Y2SnSe4 [C2/m] by r2SCAN+rVV10 -> m*<sub>DOS</sub> (electrons) 1.4 m₀, electron effective density of states (Nc) at 300 K 4.1e+19 cm^-3, energy separation to the next conduction band 0.54 eV, hole effective mass 0.59 m₀, DOS effective mass m*<sub>DOS</sub> (holes) 0.68 m₀, effective valence band density of states (300 K) 1.4e+19 cm^-3
rhombohedral YNaTeSe [R3m] by r2SCAN+rVV10 -> m*<sub>DOS</sub> (electrons) 1.4 m₀, electron effective density of states (Nc) at 300 K 4e+19 cm^-3, energy separation to the next conduction band 2.08 eV, hole effective mass 0.62 m₀, DOS effective mass m*<sub>DOS</sub> (holes) 1.3 m₀, effective valence band density of states (300 K) 3.9e+19 cm^-3